Calculated properties

Within DFT (r2SCAN), CaCu(SeO3)2 (C2/c, No. 15) is found to have a vibrational free energy (50 K) of 65 meV/atom, a vibrational free energy (100 K) of 63 meV/atom, a vibrational free energy (200 K) of 51 meV/atom, a vibrational free energy (298 K) of 32 meV/atom, a vibrational free energy (600 K) of -62 meV/atom and a vibrational free energy (1000 K) of -243 meV/atom.